Computed values

[Si(C₂H₄NO₂)(OH)₃](aq) + C₂H₅NO₂(aq) = [Si(C₂H₄NO₂)₂(OH)₂](aq) + H₂O, ligand, in any protonation state: glycinate
functional: ωB97M-V/C-PCM//B3LYP-D4 with no outer waters
remark: not checked against measurements, and ωB97M-V/SMD's mean absolute error on binding constants is 8.1 log units
log_10 K (25 °C): 2.9

the aqueous equilibrium [B(OH)3] + C2H5NO2 ⇌ [B(C2H4NO2)(OH)2] + H2O, ligand, in any protonation state: glycinate
functional: LC-ωPBE-D3(BJ)/SMD//B3LYP-D4 with no outer waters
remark: not checked against measurements, and ωB97M-V/SMD's mean absolute error on binding constants is 8.1 log units
log_10 K (25 °C): -0.3

reaction [WO(O₂)₂(OH)₂]²⁻ + H₂O₂ ⇌ [WO(O₂)₃]²⁻ + 2 H₂O in aqueous solution, ligand, in any protonation state: peroxide
functional: ωB97M-V/SMD//B3LYP-D4 with no outer waters
remark: not checked against measurements, and ωB97M-V/SMD's mean absolute error on binding constants is 8.1 log units
log_10 K (25 °C): 5.0
ΔrG° at 25 °C: -28.6 kJ/mol

reaction [Hf(OH)₆]²⁻ + C₄H₆O₆ ⇌ [Hf(C₄H₃O₆)(OH)₃(H₂O)]²⁻ + 2 H₂O in aqueous solution, ligand, in any protonation state: L-tartrate
functional: PBE0-D3(BJ)/SMD//B3LYP-D4 with no outer waters
remark: not checked against measurements, and ωB97M-V/SMD's mean absolute error on binding constants is 8.1 log units
log_10 K (25 °C): 24.4

aqueous equilibrium [TaO(OH)4(H2O)]⁻ + C2H5NO2 ⇌ [TaO(C2H4NO2)(OH)3]⁻ + 2 H2O, ligand, in any protonation state: glycinate
functional: ωB97M-V/C-PCM//B3LYP-D4 with no outer waters
remark: not checked against measurements, and ωB97M-V/SMD's mean absolute error on binding constants is 8.1 log units
log_10 K (25 °C): 9.6

[MoO₂(OH)₂(H₂O)](aq) + C₉H₇NO(aq) = [MoO₂(C₉H₆NO)(OH)(H₂O)](aq) + H₂O, ligand, in any protonation state: 8-hydroxyquinolinate
functional: ωB97M-V/SMD//B3LYP-D4 with 12 explicit outer waters
remark: not checked against measurements, and ωB97M-V/SMD's mean absolute error on binding constants is 1.8 log units
log_10 K (25 °C): 9.1
ΔrG° at 25 °C: -51.7 kJ/mol

aqueous equilibrium [MoO3(OH)]⁻ + C6H5NO2 ⇌ [MoO3(C6H4NO2)(H2O)]⁻, ligand, in any protonation state: picolinate
functional: ωB97M-V/C-PCM//B3LYP-D4 with no outer waters
remark: not checked against measurements, and ωB97M-V/SMD's mean absolute error on binding constants is 8.1 log units
log_10 K (25 °C): 3.8

substitution step from [Sb(OH)₆]⁻ to [Sb(HO₂)(OH)₅]⁻ in water (H₂O₂ consumed, H₂O released), ligand, in any protonation state: peroxide
functional: r2SCAN-D4/SMD//B3LYP-D4 with no outer waters
remark: not checked against measurements, and ωB97M-V/SMD's mean absolute error on binding constants is 8.1 log units
log_10 K (25 °C): 0.5

the aqueous equilibrium [Ta(O2)2(OH)2(H2O)]⁻ + H2O2 ⇌ [Ta(O2)3(H2O)2]⁻ + H2O, ligand, in any protonation state: peroxide
functional: DLPNO-CCSD(T)/CBS//B3LYP-D4 plus ωB97M-V/SMD solvation with no outer waters
remark: not checked against measurements, and ωB97M-V/SMD's mean absolute error on binding constants is 8.1 log units
log_10 K (25 °C): 1.2

aqueous equilibrium [Sb(OH)3] + H3PO4 + H2O ⇌ [Sb(H2PO4)(OH)2(H2O)2], ligand, in any protonation state: phosphate
functional: ωB97M-V/SMD//B3LYP-D4 with 12 explicit outer waters plus a DLPNO-CCSD(T) correction found without them
remark: not checked against measurements, and ωB97M-V/SMD's mean absolute error on binding constants is 1.8 log units
log_10 K (25 °C): -1.6

[RuO(HO₂)(O₂)(OH)(H₂O)](aq) + H₂O₂(aq) = [RuO(HO₂)₂(O₂)(H₂O)](aq) + H₂O, ligand, in any protonation state: peroxide
functional: PBE0-D3(BJ)/SMD//B3LYP-D4 with no outer waters
remark: not checked against measurements, and ωB97M-V/SMD's mean absolute error on binding constants is 8.1 log units; a ligand is largely a radical, so the oxidation state is only formal
log_10 K (25 °C): 1.8

[Ti(OH)₄(H₂O)₂](aq) + H₃PO₄(aq) = [TiO(HPO₄)(H₂O)₄](aq) + H₂O, ligand, in any protonation state: phosphate
functional: r2SCAN-D4/SMD//B3LYP-D4 with no outer waters
remark: not checked against measurements, and ωB97M-V/SMD's mean absolute error on binding constants is 8.1 log units
log_10 K (25 °C): 5.6

the aqueous equilibrium [Sn(OH)6]²⁻ + H3PO4 ⇌ [Sn(HPO4)(OH)4(H2O)]²⁻ + H2O, ligand, in any protonation state: phosphate
functional: ωB97M-V/C-PCM//B3LYP-D4 with no outer waters
remark: not checked against measurements, and ωB97M-V/SMD's mean absolute error on binding constants is 8.1 log units
log_10 K (25 °C): 20.6

proton-assisted ligand exchange of aqueous [Hf(OH)₄(H₂O)₂] with Cl⁻ ([Hf(OH)₄(H₂O)₂] + Cl⁻ + H⁺ ⇌ [HfCl(OH)₃(H₂O)₂] + H₂O)
functional: DLPNO-CCSD(T)/CBS//B3LYP-D4 plus ωB97M-V/SMD solvation with no outer waters and a literature proton hydration energy
remark: not checked against measurements, and ωB97M-V/SMD's mean absolute error on binding constants is 8.1 log units
log_10 K (25 °C): 12.2

complex formation in water (H₃PO₄ + [MoO₄]²⁻ → [MoO₂(PO₄)(OH)(H₂O)]²⁻), ligand, in any protonation state: phosphate
functional: ωB97M-V/SMD//B3LYP-D4 with 12 explicit outer waters plus a DLPNO-CCSD(T) correction found without them
remark: not checked against measurements, and ωB97M-V/SMD's mean absolute error on binding constants is 1.8 log units
log_10 K (25 °C): 1.0

proton-assisted ligand exchange of aqueous [Pt(OH)₄(H₂O)₂] with Cl⁻ ([Pt(OH)₄(H₂O)₂] + Cl⁻ + H⁺ ⇌ [PtCl(OH)₃(H₂O)₂] + H₂O)
functional: ωB97M-V/C-PCM//B3LYP-D4 with no outer waters and a literature proton hydration energy
remark: not checked against measurements, and ωB97M-V/SMD's mean absolute error on binding constants is 8.1 log units
log_10 K (25 °C): 9.9

substitution step from [WF₆(OH)]⁻ to [WF₇]⁻ in water (HF consumed, H₂O released)
functional: DLPNO-CCSD(T)/CBS//B3LYP-D4 plus ωB97M-V/SMD solvation with no outer waters
remark: not checked against measurements, and ωB97M-V/SMD's mean absolute error on binding constants is 8.1 log units
log_10 K (25 °C): 1.5

[CrO₂(OH)₂](aq) + H₂O₂(aq) = [CrO₂(O₂)(H₂O)](aq) + H₂O, ligand, in any protonation state: peroxide
functional: ωB97M-V/SMD//B3LYP-D4 with 12 explicit outer waters plus a DLPNO-CCSD(T) correction found without them
remark: not checked against measurements, and ωB97M-V/SMD's mean absolute error on binding constants is 1.8 log units; a large T1 diagnostic; a species often fell apart among outer waters
log_10 K (25 °C): 10.6

[SiO₂(OH)₂]2- + C₄H₆O₅ = [Si(C₄H₃O₅)(OH)₃]2- + H₂O (aqueous), ligand, in any protonation state: L-malate
functional: PBE0-D3(BJ)/SMD//B3LYP-D4 with no outer waters
remark: not checked against measurements, and ωB97M-V/SMD's mean absolute error on binding constants is 8.1 log units
log_10 K (25 °C): 25.5

[TiO(OH)₄]2- + C₄H₆O₆ = [Ti(C₄H₃O₆)(OH)₃(H₂O)]2- + H₂O (aqueous), ligand, in any protonation state: L-tartrate
functional: ωB97M-V/SMD//B3LYP-D4 with 12 explicit outer waters plus a DLPNO-CCSD(T) correction found without them
remark: not checked against measurements, and ωB97M-V/SMD's mean absolute error on binding constants is 1.8 log units
log_10 K (25 °C): 15.5

[Hf(OH)₄(H₂O)₂](aq) + H₂O₂(aq) = [Hf(HO₂)(OH)₃(H₂O)₂](aq) + H₂O, ligand, in any protonation state: peroxide
functional: PBE0-D3(BJ)/SMD//B3LYP-D4 with no outer waters
remark: not checked against measurements, and ωB97M-V/SMD's mean absolute error on binding constants is 8.1 log units
log_10 K (25 °C): -0.3

[VO(OH)₃](aq) + C₆H₆O₂(aq) = [VO(C₆H₅O₂)(OH)₂](aq) + H₂O, ligand, in any protonation state: catecholate
functional: r2SCAN-D4/SMD//B3LYP-D4 with 12 explicit outer waters
remark: not checked against measurements, and ωB97M-V/SMD's mean absolute error on binding constants is 1.8 log units
log_10 K (25 °C): 0.3

[Hf(OH)₄(H₂O)₂](aq) + H₄SiO₄(aq) = [Hf(H₃SiO₄)(OH)₃(H₂O)₂](aq) + H₂O, ligand, in any protonation state: silicate
functional: ωB97M-V/C-PCM//B3LYP-D4 with no outer waters
remark: not checked against measurements, and ωB97M-V/SMD's mean absolute error on binding constants is 8.1 log units
log_10 K (25 °C): 5.6

the aqueous equilibrium [HfCl3(OH)(H2O)2] + Cl⁻ + H⁺ ⇌ [HfCl4(H2O)2] + H2O
functional: ωB97M-V/SMD//B3LYP-D4 with no outer waters and a literature proton hydration energy
remark: not checked against measurements, and ωB97M-V/SMD's mean absolute error on binding constants is 8.1 log units
log_10 K (25 °C): 2.3
ΔrG° at 25 °C: -13.0 kJ/mol